Simulation summary

crystal	space group	system	theory	remark	result
In1 S2 Se2 Ta1	P2₁/c, no. 14	(001) slab, slab thickness = 9.5 Å	DFT (r2SCAN)	doubtful: it includes the strain energy of another functional's geometry	E_surf 0.1 J m-2
Cd3 S2 Se1	P3m1, no. 156	(112̄0) slab, slab thickness = 8.5 Å	DFT-PBEsol	-	E_vac − E_CBM 4.4 eV
Pd1 Th1	Pnma, no. 62	(001) slab, slab thickness = 8.7 Å	DFT (r2SCAN)	-	WF 3.0 eV
ordered Ga₀.₅Al₀.₅As₀.₅Sb₀.₅	P3m1, no. 156	(112̄0) slab, slab thickness = 6.3 Å	PET-OMat-S (machine-learned potential)	-	E_surf 0.5 J m-2